Q: What does DFT (LDA) give for the (010) surface of SnSi6C [Cm] (5.5 Å film) (remark: doubtful: it includes the strain energy of another functional's geometry)?
A: The surface energy is 1.3 J/m².

Q: What does DFT (PBEsol) give for a (110) slab of SrAsH [P21/m] (t_film = 6.3 Å)?
A: The surface energy is 0.4 J/m².

Q: What does hybrid DFT (HSE06) give for a (11-20) slab of KRhSe2 [R-3m] (t_film = 3.9 Å) (remark: doubtful: it includes the strain energy of another functional's geometry)?
A: The surface energy is 0.6 J/m².

Task: estimate the MEAM (force field) result for a (0001) slab of Fe6Co [R-3m] (t_film = 5.7 Å).
Answer: surface energy 2.6 J/m²

Task: estimate the r2SCAN+D4 result for a (110) slab of KLiO [Cmce] (t_film = 12.8 Å).
Answer: surface energy 0.6 J/m²

Task: estimate the DFT (PBEsol) result for the (010) surface of MgZnTe2 [Pna21] (4.4 Å film).
Answer: surface energy 0.3 J/m²

Q: What does PET-OMat-S (machine-learned potential) give for a (110) slab of SrGeN2 [I-42d] (t_film = 4.0 Å)?
A: The surface energy is 0.9 J/m².

Q: What does DFT (PBEsol) give for the (110) surface of Sc2NiIn [P4/mmm] (6.7 Å film)?
A: The surface energy is 1.3 J/m².

Q: What does HISS give for a (10-10) slab of Mo2GaC MAX phase (t_film = 13.1 Å) (remark: doubtful: it includes the strain energy of another functional's geometry)?
A: The surface energy is 2.9 J/m².

Q: What does PET-MAD-S 1.6 (machine-learned potential) give for the (11-20) surface of Hf2AsP [P63/mmc] (9.2 Å film)?
A: The surface energy is 1.9 J/m².

Q: What does DFT (PBEsol) give for a (001) slab of MnRhP [Pnma] (t_film = 7.0 Å)?
A: The surface energy is 1.9 J/m².

Task: estimate the HISS result for a (110) slab of Ba8Pt3Pd2 [C2/m] (t_film = 15.3 Å) (remark: doubtful: it includes the strain energy of another functional's geometry).
Answer: surface energy 0.4 J/m²

Task: estimate the BEEF-vdW result for a (101) slab of FeRh4 [I4/mmm] (t_film = 7.9 Å) (remark: not the ground state; doubtful: it includes the strain energy of another functional's geometry).
Answer: surface energy 2.3 J/m²

Task: estimate the DFT (LDA) result for a (100) slab of Ti2NbB4 [Immm] (t_film = 7.6 Å) (remark: doubtful: it includes the strain energy of another functional's geometry).
Answer: surface energy 4.0 J/m²

Task: estimate the r2SCAN+rVV10 result for the (110) surface of GaVO4 [Cmcm] (4.6 Å film).
Answer: surface energy 0.9 J/m²

Q: What does SevenNet-l3i5 (machine-learned potential) give for the (10-10) surface of CaCd2 [P63/mmc] (10.3 Å film)?
A: The surface energy is 0.4 J/m².